Simulation summary

## Ir4YMg [F-43m]
N12-SX results
theoretical band gap: 0.00 eV

## ZrTiMo2N4 [Pmmm]
SevenNet-l3i5 (machine-learned potential) results
cell volume per atom: 10.6 Å3/atom

## wolframite WNiO4
TPSS results
remark: not the ground state; doubtful: it includes the strain energy of another functional's geometry
ΔEf: -1.65 eV atom⁻¹
expt.: formation enthalpy = -270.9 kcal/mol (298 K)

## TiKF5 [Immm]
SevenNet-0 (machine-learned potential) results
ΔEf: -3.30 eV atom⁻¹

## AuAg2Li3F6 [C2/m]
HISS+SOC results
bulk modulus B: 54 GPa

## GaAl2N3 [P-3m1], +2.4% shear strain between [0001] and [1-100]
rMS-RPBEl results
strain energy: 2.421 meV per atom
shear stress: 3.476 GPa

## SnCdLi2Br6 [R3], +1.5% biaxial strain parallel to (10-10), zero out-of-plane strain
MACE-MPA-0 (machine-learned potential) results
remark: without LO-TO splitting
top zone-centre optical mode: 204 1/cm

## Al2GeTe [I-42d]
optPBE-vdW results
cell volume per atom: 27.7 Å3/atom

## PbTe3 [P4/mmm]
PBEsol results
remark: doubtful
average DOS within approximately ±0.2 eV of the Fermi level: 0.451 states/eV per atom
mean magnitude of the group velocity on the Fermi surface: 10.12 10⁵ m/s

## CrBa2SbO6 [Fm-3m], biaxially strained by +0.75% in the (111) plane
PBEsol+DMFT results
largest local d moment surviving at long times in the paramagnet: 2.950 μB
max. instantaneous d moment: 3.080 μB

## NaHS [I4/m]
evGW0@r²SCAN results
theoretical band gap: 5.34 eV

## Ba3B2Ti3O12 [P-62m], biaxially strained by -0.8% in the (0001) plane
HISS results
theoretical smallest direct gap: 4.964 eV